First-principles data

HSE06 with spin-orbit coupling predicts that AgInSnS₄ (#74) has a minimum direct gap minus fundamental gap from HSE06 with spin-orbit coupling of 0.12 eV and a decrease in the HSE06 bandgap on including SOC of 0.00 eV.

HSE06 with spin-orbit coupling predicts that AcBi₃S₆ (#11) has a minimum direct gap minus fundamental gap from HSE06 with spin-orbit coupling of 0.05 eV and a decrease in the HSE06 bandgap on including SOC of 0.62 eV.